Simulation summary

We ran GGA-PBEsol on the (101) surface of Hf4MoGe3 (space group I4/mcm) (9.3 Å film) and found that its theoretical energy gap is 0.00 eV.
When a (010) film of Ba3Cu2O5 (about 8 Å thick (on the ordered crystal's own axes), with Pb for the outermost Ba) is calculated with r2SCAN meta-GGA, the net spin moment is 0.10 μB per atom.
When Sn6Pb2Se5S3 (space group Cm) is calculated with r2SCANh (remark: doubtful: it includes the strain energy of another functional's geometry), the ΔH_mix relative to PbSn3S4 (Pm) and PbSn3Se4 (Pm) is 5.312 meV/atom.
When FeNiNa2F7 weberite is calculated with GAM (remark: not the ground state), the largest on-site spin moment is 4.185 μ_B. Measurements on FeNiNa2F7 (Imma) find an ordered moment of 5 μB (weberite, for Fe).